RhPd (I41/amd), +3% uniaxial strain along [001] by r2SCAN → mean transverse strain ε_trans -1.000 %
cubic barium plutonate by PBEsol → net magnetic moment μ 0.80 μB per atom
La3 Mg1 O1 (No. 221), under an applied pressure of 1 GPa by r2SCAN → V/N 26.4 Å³/atom
Ag5 Cl1 S2 (No. 12) by r2SCAN → ΔEf -0.23 eV/atom
Co2 Fe1 In1 N1 (No. 123) by PBEsol+DMFT → largest long-lived d-shell local moment in the paramagnetic state 1.516 Bohr magnetons, largest unscreened (instantaneous) d-shell local moment 2.165 Bohr magnetons, quasiparticle mass renormalization 2.735
silver(II) fluoride (AgF2) (No. 64) by r2SCAN+D3(BJ) (remark: doubtful: a missing or small moment may come from starting with too little spin, or none) → electronic DOS in a window of about ±0.2 eV centered on the Fermi energy 0.551 states/eV per atom
Ge3 La4 N2 Sn1 Y4 (No. 38) by r2SCAN → D_calc 5.933 g/cm³, average nearest-neighbor distance 2.697 Å, unit-cell parameter a 6.613 Å, b-axis length 6.613 Å, lattice parameter c 16.33 Å, N-site bond length averaged over the 4 nearest neighbours 2.338 Å
TiCoNi2Ge2 (P4mm), on the lattice of TiPdNi2Ge2 by PET-OMat-S (machine-learned potential) → elastic constant C44 26.45 GPa, Poisson's ratio νH in the Hill approximation 0.366, longitudinal sound velocity vl (polycrystalline) 4.742 km/s, shear sound speed (polycrystalline) 2.177 km/s, Debye temperature from elastic constants 302.2 K
La2 Ni17 (No. 166), using the La2Fe17 cell parameters by PBEsol → net magnetic moment μ 0.36 μB per atom
La3 Pd8 Pt1 (No. 166) by r2SCAN → ΔEf -0.81 eV/atom
Mn4 Ni5 (No. 139), (001) biaxial strain, ε = +1.5% by r2SCAN (remark: not the ground state; doubtful) → strain energy 2.944 meV per atom, mean biaxial stress (tension positive) 2.536 GPa
SbSe2 (C2) by r2SCAN+D3(BJ) → V/N 27.3 Å³/atom
Cl5 Li2 Tl1 (No. 107) by PBEsol → median optical transition energy E_med 8.024 eV
O9 Pb2 Sn1 Ti3 (No. 123) by PBEsol → V/N 12.0 Å³/atom
Ga2 Mg1 Mn1 Ru4 (No. 123) by PBEsol → calculated band-gap energy 0.00 eV
Al1 Au2 (No. 194) by WC (remark: doubtful: it includes the strain energy of another functional's geometry) → ΔEf -0.31 eV/atom; vs experiment: Al1 Au2 (γ): formation enthalpy = -104.7 kJ/mol